DFT results

We ran AMSET without the carriers' screening of phonons (r2SCAN's bands fitted to HSE06's, with spin-orbit coupling) on MgZnSeS [P3m1] and found that its share of polar phonons in the pure crystal's scattering of holes at 900 K is 93 %, its ratio of the best axis's peak power factor with holes at 900 K by AMSET to the worst axis's at that doping is 5.8, its peak power factor with holes at 900 K by AMSET along the best axis is 10.5 μW/(cm K²), its conductivity with 10¹⁹ holes per cm³ at 900 K by AMSET is 7 S/cm and its mobility with 10¹⁹ holes per cm³ at 900 K by AMSET is 4 cm²/(V s).
We ran AMSET without the carriers' screening of phonons (r2SCAN's bands fitted to HSE06's, with spin-orbit coupling) on CdZn2Te3 [Cc] and found that its share of polar phonons in the pure crystal's scattering of holes at 900 K is 91 %, its ratio of the best axis's peak power factor with holes at 900 K by AMSET to the worst axis's at that doping is 1.1, its peak power factor with holes at 900 K by AMSET along the best axis is 16.4 μW/(cm K²), its conductivity with 10¹⁹ holes per cm³ at 900 K by AMSET is 29 S/cm and its mobility with 10¹⁹ holes per cm³ at 900 K by AMSET is 18 cm²/(V s).
We ran AMSET without the carriers' screening of phonons (r2SCAN's bands fitted to HSE06's, with spin-orbit coupling) on orthorhombic Sr2Ge and found that its share of polar phonons in the pure crystal's scattering of holes at 900 K is 90 %, its ratio of the best axis's peak power factor with holes at 900 K by AMSET to the worst axis's at that doping is 2.5, its peak power factor with holes at 900 K by AMSET along the best axis is 7.6 μW/(cm K²), its conductivity with 10¹⁹ holes per cm³ at 900 K by AMSET is 7 S/cm and its mobility with 10¹⁹ holes per cm³ at 900 K by AMSET is 4 cm²/(V s).
We ran AMSET without the carriers' screening of phonons (r2SCAN's bands fitted to HSE06's, with spin-orbit coupling) on Al4C2SeS [I-4] and found that its share of polar phonons in the pure crystal's scattering of holes at 900 K is 91 %, its ratio of the best axis's peak power factor with holes at 900 K by AMSET to the worst axis's at that doping is 1.0, its peak power factor with holes at 900 K by AMSET along the best axis is 27.3 μW/(cm K²), its conductivity with 10¹⁹ holes per cm³ at 900 K by AMSET is 10 S/cm and its mobility with 10¹⁹ holes per cm³ at 900 K by AMSET is 6 cm²/(V s).
We ran AMSET without the carriers' screening of phonons (r2SCAN's bands fitted to HSE06's, with spin-orbit coupling) on Al2SnTe [I-42d] and found that its share of polar phonons in the pure crystal's scattering of holes at 900 K is 80 %, its ratio of the best axis's peak power factor with holes at 900 K by AMSET to the worst axis's at that doping is 1.2, its peak power factor with holes at 900 K by AMSET along the best axis is 48.4 μW/(cm K²), its conductivity with 10¹⁹ holes per cm³ at 900 K by AMSET is 53 S/cm and its mobility with 10¹⁹ holes per cm³ at 900 K by AMSET is 33 cm²/(V s).
When Rb2MgSiTe4 [I-42m] is calculated with AMSET without the carriers' screening of phonons (r2SCAN's bands fitted to HSE06's, with spin-orbit coupling), the share of polar phonons in the pure crystal's scattering of holes at 900 K is 93 %, the ratio of the best axis's peak power factor with holes at 900 K by AMSET to the worst axis's at that doping is 1.3, the peak power factor with holes at 900 K by AMSET along the best axis is 3.9 μW/(cm K²), the conductivity with 10¹⁹ holes per cm³ at 900 K by AMSET is 3 S/cm and the mobility with 10¹⁹ holes per cm³ at 900 K by AMSET is 2 cm²/(V s).
We ran AMSET without the carriers' screening of phonons (r2SCAN's bands fitted to HSE06's, with spin-orbit coupling) on PbTeO3 [P41] and found that its share of polar phonons in the pure crystal's scattering of holes at 900 K is 97 %, its ratio of the best axis's peak power factor with holes at 900 K by AMSET to the worst axis's at that doping is 4.4, its peak power factor with holes at 900 K by AMSET along the best axis is 3.3 μW/(cm K²), its conductivity with 10¹⁹ holes per cm³ at 900 K by AMSET is 1 S/cm and its mobility with 10¹⁹ holes per cm³ at 900 K by AMSET is 0.0 cm²/(V s).
When SrCaPb [Pnma] is calculated with AMSET without the carriers' screening of phonons (r2SCAN's bands fitted to HSE06's, with spin-orbit coupling), the share of polar phonons in the pure crystal's scattering of holes at 900 K is 88 %, the ratio of the best axis's peak power factor with holes at 900 K by AMSET to the worst axis's at that doping is 4.3, the peak power factor with holes at 900 K by AMSET along the best axis is 9.0 μW/(cm K²), the conductivity with 10¹⁹ holes per cm³ at 900 K by AMSET is 29 S/cm and the mobility with 10¹⁹ holes per cm³ at 900 K by AMSET is 9 cm²/(V s).
We ran AMSET without the carriers' screening of phonons (r2SCAN's bands fitted to HSE06's, with spin-orbit coupling) on PbZrO3 [R-3] and found that its share of polar phonons in the pure crystal's scattering of holes at 900 K is 98 %, its ratio of the best axis's peak power factor with holes at 900 K by AMSET to the worst axis's at that doping is 11.5, its peak power factor with holes at 900 K by AMSET along the best axis is 3.9 μW/(cm K²), its conductivity with 10¹⁹ holes per cm³ at 900 K by AMSET is 5 S/cm and its mobility with 10¹⁹ holes per cm³ at 900 K by AMSET is 3 cm²/(V s).